First-principles data

a-Ga2O3, O atom (bonded to 3 Ga; 3.65 Å from the defect) at interstitial H (charge -1; as H on metal; nearest metals Ga at 1.5 Å, Ga at 1.9 Å, Ga at 2.9 Å, Ga at 3.2 Å and Ga at 3.3 Å)
functional: LAK on r²SCAN geometries
remark: such values missed their lab check; a learned potential made the glass; usually not the lowest form at this charge
C_Q(¹⁷O): 3.82 MHz

amorphous InGaZnO4 (cooled at 270 K/ps), O atom (bonded to 3 In and 1 Zn at 2.07 to 2.24 Å), defect-free, quenched sample 1
functional: LAK on r²SCAN geometries
remark: such values missed their lab check; a learned potential made the glass
C_Q(¹⁷O): 3.42 MHz